DFT results

| Crystal | Case | Method | Remark | Mixing enthalpy ΔH_mix with respect to Cd2I3Cl and Cd2Br3Cl in the same 2D structure [meV atom⁻¹] |
|---|---|---|---|---|
| Br5Cd4Cl2I | nanosheet | r2SCAN meta-GGA | doubtful: the cell and its end members may not have kept one structure | 0.747 |
| Cd2I2BrCl | sheet | r²SCAN+D3(BJ) | doubtful: it includes the strain energy of another functional's geometry | 0.291 |